First-principles data

Compound	Symmetry	Method	Result
In2(CN2)3	P6322, no. 182	the study of doping limits (r²SCAN, against HSE06's band edges)	p-type doping limit above the VBM 1.34 eV; n-type doping limit below the CBM -0.34 eV
Na5Li(C2O4)3	P-1	r²SCAN+rVV10	shear modulus of elasticity 20 GPa; E-modulus 52 GPa
Ca6Nb10C15	Im-3m, no. 229	r²SCAN	incompressibility 197 GPa
Ti7Sn3O20	Cmmm, no. 65	the study of doping limits (r²SCAN, against HSE06's band edges)	n-type doping limit below the CBM 0.01 eV; p-type doping limit above the VBM 1.38 eV